{"formula": "ordered ZnGeSb1.5P0.5", "sg": "C2", "xc": "r²SCAN", "modulus of elasticity in shear [GPa]": 36, "tensile modulus [GPa]": 90}
{"formula": "OsAsP", "sg": "P2/m", "xc": "HSE", "calculated VBM–CBM gap [eV]": 1.14}
{"formula": "CaSbO2I", "sg": "Cmcm", "xc": "diffusion Monte Carlo on cohesion (with LDA's fixed nodes)", "DMC cohesive energy [eV per atom]": 4.30}
{"formula": "Mg2CdTeSe2", "sg": "Cmc21", "xc": "r²SCAN", "modulus of elasticity in shear [GPa]": 15, "tensile modulus [GPa]": 42}
{"formula": "(211)-oriented intermetallic LiPt7 surface", "sg": "Fm-3m", "xc": "r²SCAN", "surface energy per unit area [J m⁻²]": 1.94}
{"formula": "intermetallic Ho2Ir2Be", "sg": "C2/c", "xc": "HSE", "remark": "4f levels left out", "calculated VBM–CBM gap [eV]": 0.00}
{"formula": "intermetallic Cu2ZrSn", "sg": "Fm-3m", "xc": "r²SCAN", "heat of formation [eV per atom]": -0.17}
{"formula": "calcium ruthenium hydride Ca2RuH6", "sg": "Fm-3m", "xc": "the RPA on a reaction (on r2SCAN's orbitals)", "average H2 desorption energy for complete release (RPA) [eV per molecule]": 1.87}
{"formula": "SrLaO2(O2)", "sg": "Cm", "xc": "r²SCAN", "remark": "the magnetic order is undecided", "magnetization M [μ_B/atom]": 0.17}
{"formula": "MnCo2", "sg": "P-3m1", "xc": "r²SCAN", "calculated VBM–CBM gap [eV]": 0.00}
{"formula": "calcium niobium oxide Ca6NbO8", "sg": "Fm-3m", "xc": "r²SCAN", "calculated VBM–CBM gap [eV]": 0.12}
{"formula": "KMgCl3", "sg": "Pnma", "xc": "HSE", "calculated VBM–CBM gap [eV]": 6.13}